Simulation summary

| Formula | Symmetry | Theory | Electron-phonon coupling strength in the minority spin channel | Electron–phonon transport coupling constant λtr for minority-spin carriers |
|---|---|---|---|---|
| Co3InN | Pm-3m, #221 | DFT (PBEsol) | 0.31 | 0.35 |